First-principles data

## V_Ga close to the coherent Al0.25Ga0.75N/GaN(0001) heterointerface, Al0.25Ga0.75N strained to GaN, 6.1 Å into Al0.25Ga0.75N from interface 2, the N-polarity (000-1) surface of GaN adjoining Al0.25Ga0.75N, 4 N first neighbours
HSE06 results
remark: one site in one model; this method missed its lab check
ε_vert(-2→-3) − E_VBM(GaN): 2.81 eV
E(q = -3, geometry of q = -2) − E(q = -3, relaxed geometry): 0.73 eV
ε_vert(-3→-2) − E_VBM(GaN): 1.52 eV
E(q = -2, geometry of q = -3) − E(q = -2, relaxed geometry): 0.56 eV
mass-weighted displacement ΔQ between charge states -2 and -3: 1.6 amu^½ Å